Compound, System, Theory, Remark, Base-10 logarithm of the uptake rate on W(110) relative to Si3N4 at 250 °C, Base-10 logarithm of the uptake rate on W(110) relative to Si3N4 at 400 °C
bare W(110) versus amorphous Si3N4 with 4.3 NH2 and 4.3 NH per nm², "initial uptake of MoCl5 after the inhibitor aniline (100 Pa; a layer with a one-molecule gap in each cell wherever it stays), precursor at 10 Pa", transition-state theory on rev-vdW-DF2//r²SCAN+rVV10 (no better than guessing on published processes), "this method missed its lab check on sticking probabilities; first steps on ideal surfaces, not a film's selectivity; one patch of a glass that a learned potential made; the slab has a lower form; this approach missed its lab check on selectivity; uptake on Si3N4 may be too high; uptake on W(110) may be too high", 0.0, 0.5